DFT results

With DFT (PBEsol), we obtain for W diffusion along the Σ11 (113)[1-10] symmetric tilt grain boundary in fcc Ir (remark: the same calculation in r2SCAN missed its lab check) a segregation energy referenced to the solute's lowest-energy site in bulk Ir (negative values favor segregation) of -0.05 eV.